compound & symmetry & system & method & remark & unstable stacking fault energy γ$_{usf}$ with in-plane relaxation also allowed [mJ/m²] \\
\hline
Mg (magnesium) & P6$_3$/mmc & slip by 1/3[2$\bar{1}$$\bar{1}$0] on the (0001) plane & PBEsol on r²SCAN geometries & not checked against measurements & 95.1 \\